Relaxed structures from a DFT study of Sn on C's site at the 90° Shockley partial in C (Fd-3m)

They can include metastable forms and reference structures, such as a clean host or a free molecule. Learned potentials proposed many of the starting structures, and made any amorphous part.

The defect in the dipole's cell (C575Sn), relaxed in r2SCAN:
576
Lattice="12.3639 -12.4029 0.0097 13.8274 12.4029 -0.0127 0 0 10.0687" pbc="T T T"
C 12.919 -10.562 0.016
C 14.331 -10.032 0.017
C 9.91 -8.519 0.012
C 14.273 -8.489 0.012
C 11.361 -7.988 0.012
C 15.695 -7.959 0.009
C 6.935 -6.461 0.012
C 11.339 -6.438 0.01
C 15.682 -6.434 0.007
C 8.402 -5.926 0.004
C 12.797 -5.924 0.009
C 12.819 -4.38 0.008
C 17.142 -4.411 0.007
C 14.285 -3.875 0.006
C 18.588 -3.926 0.018
C 5.409 -3.845 0.004
C 9.9 -3.842 0.006
C 18.628 -2.398 0.026
C 22.822 -2.416 -0.001
C 9.962 -2.289 0.008
C 14.356 -2.335 0.004
C 2.361 -1.809 0.015
C 11.479 -1.793 0.007
C 2.192 -0.241 0.033
C 11.63 -0.25 0.017
C 0.702 0.273 0.015
C 4.978 0.319 0.046
C 13.118 0.251 0.003
C 13.257 1.794 0.005
C 22.369 1.766 0.006
C 4.829 1.894 0.007
C 8.994 1.926 0.018
C 19.266 2.225 0.033
C 14.753 2.293 0.001
C 23.806 2.337 0.004
C 10.428 2.372 0.006
C 14.825 3.84 0.002
C 19.28 3.81 0.015
C 10.482 3.897 0.005
C 11.931 4.388 0.003
C 16.315 4.356 0.003
C 20.765 4.351 0.006
C 7.628 5.946 -0.002
C 11.953 5.923 0.002
C 16.339 5.92 0.001
C 9.072 6.435 0.011
C 13.407 6.435 0
C 17.809 6.443 0.003
C 9.071 7.947 0.023
C 13.385 7.986 -0.002
C 17.778 8.012 -0.002
C 10.499 8.465 -0.003
C 14.825 8.511 -0.002
C 14.756 10.06 -0.003
C 11.852 10.552 -0.011
C 20.07 -1.933 0.114
C 8.774 0.444 0.174
C 20.401 -0.453 0.408
C 7.271 0.457 0.843
C 21.891 -0.442 1.086
C 6.942 1.942 1.138
C 7.667 -3.812 1.234
C 7.677 -2.232 1.203
C 9.265 -1.742 1.249
C 18.101 -0.325 1.232
C 15.304 0.224 1.235
C 24.733 0.259 1.244
C 15.459 1.757 1.246
C 8.322 2.472 1.248
C 14.11 4.359 1.248
C 5.474 4.458 1.23
C 14.129 5.922 1.215
C 15.607 6.441 1.246
C 12.586 10.047 1.248
C 10.746 -10.578 1.268
C 12.172 -10.043 1.272
C 12.105 -8.5 1.27
C 16.419 -8.468 1.261
C 9.15 -8.023 1.27
C 13.541 -7.978 1.27
C 9.133 -6.448 1.266
C 13.522 -6.438 1.267
C 17.831 -6.439 1.252
C 19.27 -5.957 1.261
C 6.196 -5.938 1.266
C 10.605 -5.924 1.268
C 14.967 -5.924 1.266
C 19.284 -4.457 1.275
C 10.62 -4.365 1.267
C 14.99 -4.392 1.265
C 6.179 -4.345 1.258
C 20.714 -3.966 1.311
C 12.104 -3.861 1.267
C 16.442 -3.896 1.264
C 20.713 -2.47 1.348
C 16.505 -2.362 1.262
C 3.133 -2.315 1.274
C 12.173 -2.317 1.268
C 17.955 -1.884 1.269
C 22.11 -1.939 1.258
C 4.593 -1.757 1.282
C 13.664 -1.813 1.262
C 13.802 -0.273 1.254
C 4.435 -0.196 1.343
C 9.515 -0.193 1.311
C 2.888 0.298 1.303
C 10.974 0.277 1.282
C 19.908 1.695 1.334
C 11.1 1.825 1.268
C 2.708 1.86 1.268
C 21.537 2.223 1.27
C 12.567 2.319 1.263
C 16.99 2.263 1.251
C 4.096 2.405 1.259
C 17.05 3.823 1.254
C 21.498 3.82 1.262
C 12.637 3.86 1.258
C 8.339 3.957 1.257
C 18.545 4.334 1.27
C 9.778 4.422 1.26
C 9.788 5.934 1.264
C 18.562 5.924 1.257
C 11.231 6.438 1.26
C 11.222 7.968 1.261
C 15.575 7.999 1.253
C 12.648 8.5 1.255
C 17.029 8.532 1.256
C 14 10.577 1.252
C 13.849 12.148 1.253
C 19.553 0.155 1.469
C 7.369 -0.16 2.316
C 7.022 -1.698 2.45
C 22.485 0.208 2.44
C 6.199 2.469 2.434
C 13.425 6.42 2.445
C 12.922 -10.559 2.529
C 14.333 -10.028 2.533
C 9.906 -8.523 2.527
C 14.273 -8.489 2.528
C 11.359 -7.991 2.527
C 15.696 -7.966 2.524
C 6.928 -6.463 2.527
C 11.339 -6.44 2.526
C 15.682 -6.441 2.523
C 8.397 -5.923 2.521
C 12.797 -5.925 2.526
C 17.117 -5.939 2.517
C 12.819 -4.381 2.525
C 17.134 -4.429 2.522
C 8.399 -4.339 2.512
C 18.572 -3.963 2.527
C 14.284 -3.875 2.523
C 5.441 -3.815 2.522
C 9.893 -3.836 2.526
C 18.593 -2.479 2.536
C 22.818 -2.394 2.523
C 9.945 -2.28 2.53
C 14.355 -2.335 2.52
C 5.396 -2.216 2.514
C 2.355 -1.807 2.526
C 11.473 -1.79 2.531
C 15.82 -1.84 2.517
C 15.95 -0.294 2.502
C 24.025 -0.273 2.473
C 2.187 -0.237 2.537
C 11.623 -0.25 2.545
C 17.408 0.182 2.473
C 0.708 0.278 2.519
C 13.122 0.252 2.528
C 17.665 1.731 2.535
C 13.261 1.791 2.518
C 22.335 1.767 2.502
C 4.803 1.943 2.525
C 8.961 1.873 2.516
C 10.412 2.346 2.522
C 14.764 2.276 2.499
C 23.795 2.328 2.51
C 14.842 3.797 2.488
C 19.272 3.811 2.55
C 10.468 3.883 2.518
C 6.193 3.965 2.47
C 16.331 4.347 2.506
C 20.762 4.348 2.525
C 11.925 4.378 2.514
C 7.619 4.451 2.505
C 11.946 5.911 2.512
C 16.389 5.924 2.487
C 7.616 5.953 2.51
C 9.046 6.435 2.516
C 17.834 6.448 2.501
C 9.067 7.944 2.541
C 13.389 7.993 2.507
C 17.792 8.03 2.51
C 10.492 8.473 2.522
C 14.825 8.514 2.508
C 14.755 10.065 2.509
C 11.837 10.582 2.493
C 19.974 -1.946 2.645
C 8.82 0.314 2.553
C 19.256 2.229 2.581
C 5.027 0.448 2.696
C 19.649 -0.46 2.943
C 6.517 0.452 3.374
C 14.297 5.804 3.503
C 18.147 -0.453 3.612
C 21.941 -0.311 3.738
C 6.841 1.93 3.668
C 14.145 4.32 3.719
C 15.656 6.42 3.715
C 12.57 10.094 3.737
C 10.737 -10.579 3.782
C 12.168 -10.045 3.787
C 12.103 -8.501 3.787
C 16.418 -8.462 3.788
C 9.159 -8.006 3.787
C 13.54 -7.979 3.787
C 9.139 -6.441 3.782
C 13.521 -6.44 3.785
C 17.835 -6.439 3.774
C 6.188 -5.94 3.786
C 10.607 -5.92 3.784
C 14.965 -5.928 3.783
C 19.272 -5.95 3.785
C 10.622 -4.365 3.783
C 14.987 -4.398 3.782
C 19.285 -4.446 3.795
C 6.175 -4.349 3.779
C 20.718 -3.956 3.817
C 12.106 -3.861 3.783
C 16.434 -3.906 3.78
C 7.661 -3.814 3.77
C 16.49 -2.383 3.779
C 3.127 -2.318 3.779
C 12.177 -2.317 3.784
C 7.668 -2.23 3.751
C 17.923 -1.934 3.768
C 22.085 -1.887 3.777
C 4.562 -1.757 3.776
C 13.667 -1.811 3.78
C 9.226 -1.744 3.808
C 13.805 -0.268 3.782
C 4.286 -0.186 3.839
C 15.295 0.232 3.769
C 2.841 0.3 3.804
C 10.924 0.281 3.816
C 24.726 0.262 3.75
C 11.087 1.819 3.786
C 15.451 1.773 3.775
C 2.705 1.867 3.784
C 12.565 2.316 3.777
C 16.971 2.278 3.776
C 21.584 2.295 3.791
C 4.096 2.423 3.785
C 8.281 2.386 3.757
C 17.041 3.832 3.776
C 8.313 3.915 3.763
C 12.63 3.857 3.768
C 21.527 3.85 3.782
C 18.535 4.345 3.79
C 9.752 4.394 3.771
C 5.478 4.455 3.751
C 9.735 5.925 3.753
C 18.547 5.925 3.778
C 11.153 6.418 3.757
C 11.208 7.971 3.777
C 15.574 8.005 3.76
C 17.024 8.53 3.77
C 12.63 8.581 3.751
C 14.007 10.598 3.762
C 13.856 12.158 3.757
C 20.712 -2.45 3.851
C 9.367 -0.201 3.857
C 20.131 1.724 3.856
C 20.494 0.179 3.988
C 6.424 -0.179 4.83
C 12.92 -10.558 5.05
C 9.91 -8.518 5.047
C 14.274 -8.488 5.046
C 11.361 -7.988 5.046
C 15.697 -7.958 5.043
C 6.927 -6.462 5.046
C 11.339 -6.437 5.044
C 15.684 -6.434 5.042
C 8.398 -5.925 5.038
C 12.798 -5.923 5.043
C 17.123 -5.929 5.036
C 12.819 -4.38 5.042
C 17.144 -4.411 5.041
C 8.403 -4.348 5.028
C 14.285 -3.874 5.041
C 5.405 -3.847 5.038
C 9.899 -3.843 5.04
C 22.817 -2.408 5.033
C 5.345 -2.29 5.028
C 9.961 -2.29 5.042
C 14.356 -2.332 5.039
C 11.479 -1.792 5.041
C 15.829 -1.839 5.032
C 6.797 -1.724 4.962
C 15.998 -0.299 5.002
C 24.078 -0.268 5.013
C 17.555 0.187 4.962
C 22.633 0.202 4.979
C 0.705 0.282 5.05
C 13.118 0.255 5.037
C 17.704 1.732 5.01
C 13.257 1.8 5.039
C 22.367 1.768 5.041
C 4.828 1.894 5.041
C 10.406 2.346 5.04
C 14.753 2.301 5.035
C 23.805 2.337 5.039
C 6.201 2.448 4.967
C 10.446 3.848 5.039
C 14.838 3.843 5.036
C 19.275 3.812 5.05
C 6.19 3.954 5.001
C 11.864 4.339 5.037
C 7.62 4.441 5.023
C 16.32 4.353 5.037
C 20.761 4.352 5.04
C 11.644 5.815 5.038
C 7.62 5.946 5.032
C 16.342 5.908 5.036
C 9.051 6.437 5.045
Sn 13.417 6.447 5.034
C 17.803 6.44 5.038
C 17.772 8.011 5.033
C 13.37 8.328 5.031
C 10.489 8.472 5.031
C 14.846 8.598 5.032
C 14.793 10.113 5.032
C 11.842 10.573 5.023
C 14.332 -10.029 5.051
C 18.589 -3.926 5.052
C 18.629 -2.398 5.061
C 20.071 -1.933 5.148
C 2.38 -1.775 5.05
C 2.204 -0.223 5.067
C 11.63 -0.249 5.051
C 4.977 0.32 5.08
C 8.981 1.91 5.052
C 19.262 2.227 5.068
C 9.063 7.949 5.058
C 8.765 0.435 5.209
C 20.401 -0.453 5.442
C 7.265 0.451 5.88
C 21.892 -0.439 6.122
C 7.676 -2.233 6.238
C 6.937 1.938 6.174
C 10.745 -10.577 6.305
C 12.172 -10.042 6.308
C 12.105 -8.499 6.305
C 16.42 -8.467 6.296
C 9.149 -8.023 6.305
C 13.541 -7.978 6.304
C 9.132 -6.448 6.3
C 13.523 -6.438 6.302
C 17.833 -6.439 6.29
C 19.271 -5.957 6.302
C 6.189 -5.938 6.305
C 10.604 -5.924 6.302
C 14.968 -5.924 6.3
C 19.284 -4.457 6.312
C 10.619 -4.365 6.301
C 14.991 -4.392 6.299
C 6.175 -4.346 6.294
C 20.713 -3.966 6.349
C 12.104 -3.861 6.302
C 16.442 -3.895 6.298
C 7.665 -3.813 6.268
C 16.505 -2.36 6.295
C 3.137 -2.308 6.311
C 12.173 -2.316 6.302
C 17.955 -1.883 6.303
C 22.11 -1.936 6.296
C 4.595 -1.756 6.32
C 13.664 -1.812 6.297
C 9.264 -1.743 6.285
C 13.801 -0.269 6.29
C 18.1 -0.324 6.267
C 9.513 -0.196 6.347
C 15.301 0.231 6.274
C 2.892 0.306 6.341
C 10.972 0.275 6.319
C 24.732 0.262 6.284
C 11.096 1.819 6.305
C 15.457 1.769 6.291
C 2.709 1.864 6.305
C 21.536 2.224 6.305
C 12.566 2.318 6.302
C 16.987 2.267 6.29
C 4.096 2.407 6.294
C 8.316 2.466 6.284
C 17.047 3.825 6.297
C 21.496 3.821 6.296
C 12.631 3.857 6.307
C 8.33 3.951 6.296
C 18.54 4.335 6.309
C 9.762 4.412 6.305
C 5.475 4.459 6.266
C 9.741 5.935 6.333
C 18.55 5.922 6.302
C 11.155 6.425 6.317
C 11.209 7.979 6.294
C 15.576 8.008 6.304
C 17.029 8.534 6.295
C 12.63 8.582 6.312
C 12.568 10.092 6.317
C 14.004 10.598 6.296
C 13.852 12.158 6.292
C 20.714 -2.469 6.385
C 4.437 -0.193 6.379
C 19.907 1.696 6.369
C 14.145 4.321 6.353
C 15.657 6.422 6.354
C 19.552 0.156 6.503
C 14.297 5.805 6.567
C 7.367 -0.161 7.353
C 8.399 -4.339 7.546
C 7.022 -1.699 7.487
C 15.95 -0.294 7.537
C 24.025 -0.272 7.523
C 17.408 0.182 7.508
C 22.485 0.209 7.479
C 22.335 1.767 7.538
C 23.795 2.328 7.545
C 6.199 2.469 7.471
C 6.193 3.965 7.508
C 7.619 4.451 7.547
C 12.922 -10.559 7.567
C 14.333 -10.028 7.57
C 9.906 -8.523 7.562
C 14.273 -8.489 7.563
C 11.359 -7.991 7.562
C 15.696 -7.966 7.559
C 6.928 -6.463 7.563
C 11.339 -6.44 7.56
C 15.682 -6.441 7.558
C 8.397 -5.923 7.555
C 12.797 -5.925 7.56
C 17.117 -5.939 7.553
C 12.819 -4.381 7.559
C 17.134 -4.429 7.557
C 18.572 -3.963 7.562
C 14.284 -3.875 7.557
C 5.441 -3.815 7.559
C 9.893 -3.836 7.56
C 18.594 -2.479 7.571
C 22.818 -2.394 7.564
C 9.945 -2.28 7.565
C 14.355 -2.335 7.554
C 5.396 -2.216 7.551
C 2.355 -1.807 7.565
C 11.473 -1.79 7.566
C 15.82 -1.84 7.55
C 2.188 -0.237 7.573
C 11.623 -0.25 7.581
C 0.708 0.278 7.558
C 8.82 0.313 7.588
C 13.122 0.252 7.565
C 17.665 1.731 7.572
C 13.26 1.791 7.561
C 4.803 1.944 7.561
C 8.96 1.872 7.552
C 19.256 2.229 7.617
C 10.411 2.346 7.56
C 14.764 2.276 7.569
C 14.842 3.797 7.582
C 19.272 3.811 7.587
C 10.468 3.883 7.559
C 16.331 4.347 7.565
C 20.762 4.348 7.56
C 11.925 4.378 7.561
C 11.946 5.911 7.561
C 16.389 5.924 7.581
C 7.616 5.953 7.564
C 9.047 6.435 7.579
C 13.425 6.419 7.625
C 17.834 6.447 7.572
C 9.067 7.944 7.583
C 13.389 7.992 7.558
C 17.792 8.03 7.554
C 10.492 8.473 7.56
C 14.825 8.514 7.555
C 14.755 10.065 7.55
C 11.836 10.583 7.555
C 19.974 -1.946 7.681
C 5.027 0.448 7.733
C 19.649 -0.46 7.977
C 6.517 0.453 8.411
C 18.148 -0.454 8.646
C 6.845 1.932 8.705
C 10.738 -10.58 8.819
C 12.168 -10.046 8.823
C 12.103 -8.501 8.822
C 16.417 -8.463 8.823
C 9.16 -8.006 8.821
C 13.539 -7.98 8.821
C 9.141 -6.441 8.816
C 13.521 -6.44 8.819
C 17.833 -6.439 8.811
C 19.27 -5.95 8.826
C 6.195 -5.94 8.825
C 10.607 -5.921 8.818
C 14.964 -5.928 8.817
C 10.623 -4.365 8.817
C 14.987 -4.398 8.816
C 19.285 -4.447 8.832
C 6.178 -4.349 8.815
C 12.106 -3.861 8.817
C 16.434 -3.907 8.814
C 7.663 -3.814 8.805
C 16.49 -2.385 8.813
C 3.123 -2.325 8.816
C 12.177 -2.318 8.819
C 7.669 -2.23 8.786
C 17.923 -1.935 8.802
C 22.085 -1.889 8.814
C 4.56 -1.759 8.814
C 13.667 -1.813 8.815
C 9.226 -1.742 8.844
C 13.805 -0.272 8.818
C 21.941 -0.313 8.774
C 15.297 0.225 8.807
C 2.839 0.292 8.841
C 24.727 0.26 8.79
C 11.091 1.825 8.823
C 15.453 1.76 8.821
C 2.704 1.863 8.821
C 12.566 2.317 8.817
C 16.973 2.274 8.816
C 21.585 2.294 8.826
C 4.095 2.421 8.821
C 8.286 2.391 8.794
C 17.044 3.83 8.819
C 21.529 3.85 8.816
C 8.321 3.92 8.803
C 12.636 3.859 8.818
C 18.54 4.344 8.83
C 9.768 4.403 8.815
C 14.11 4.358 8.824
C 5.476 4.454 8.787
C 9.782 5.925 8.821
C 18.559 5.927 8.823
C 11.229 6.43 8.814
C 15.606 6.439 8.823
C 11.222 7.961 8.809
C 15.573 7.996 8.812
C 12.648 8.499 8.809
C 17.024 8.527 8.809
C 12.587 10.049 8.806
C 14.003 10.578 8.806
C 13.854 12.148 8.795
C 20.719 -3.956 8.855
C 20.712 -2.45 8.888
C 4.285 -0.189 8.875
C 9.37 -0.198 8.892
C 10.925 0.283 8.852
C 20.132 1.722 8.891
C 14.129 5.92 8.855
C 20.495 0.178 9.023
C 6.427 -0.177 9.864
C 6.799 -1.723 9.997
C 16 -0.308 10.036
C 24.081 -0.278 10.047
C 17.557 0.183 9.996
C 22.635 0.197 10.013
C 17.708 1.728 10.045
C 6.202 2.45 10.002
C 6.191 3.955 10.035
C 17.12 -5.93 10.07
C 8.406 -4.348 10.062
C 5.346 -2.289 10.062
C 15.83 -1.843 10.066
C 7.624 4.442 10.058
